First-principles data

Q: What does r²SCAN+rVV10 give for a surface Si atom (bonded to Si and 4 Ti, and to Ti of the adsorbate; level with the adsorbate-free surface's top heavy atom; one of 2 alike) beside intact adsorbed Ti(NMe2)4 on clean (001) face of TiSi2 in the C54 structure (coverage 0.64 per nm²) (remark: the thin slab distorts; the surface is metastable, as it has a lower form; partly dissociated, with a bond stretched by over 18%)?
A: The Si–Si bond length is 2.53 Å, the smallest bonded Si–Ti distance is 2.55 Å, the longest Si–Ti bond is 2.82 Å and the length of the Si-Ti bond to the adsorbed species is 2.70 Å.

Q: What does r²SCAN+rVV10 give for a surface Si atom (bonded to Si and 2 Ge, and to C of the adsorbate; 1.5 Å below the adsorbate-free surface's top heavy atom) beside reacted AlMe3 (split into C2H7AlO (with OH from the slab, with no bond to the surface) and CH3 (on Si)) on Si0.5Ge0.5(100) with Si–OH and Ge–H on every dimer, alternating sides along the dimer row (coverage 0.82 per nm²) (remark: one random arrangement of the alloy; other products may be lower)?
A: The Si–Si bond length is 2.35 Å, the smallest bonded Si–Ge distance is 2.39 Å, the longest Si–Ge bond is 2.45 Å and the length of the Si-C bond to the adsorbed species is 1.89 Å.

Task: estimate the r²SCAN+rVV10 result for a surface Si atom (bonded to 3 Si, and to Si of the adsorbate; 1.0 Å below the adsorbate-free surface's top heavy atom) beside reacted SiMe3Cl (split into C3H9Si (on Si) and Cl (on Si)) on bare Si(111) reconstructed 2×2 with adatoms and rest atoms (coverage 0.65 per nm²) (remark: the real surface's full reconstruction is left out; other products may be lower).
Answer: Si–Si bond length 2.34 Å and d(Si–Si) to the adsorbate 2.39 Å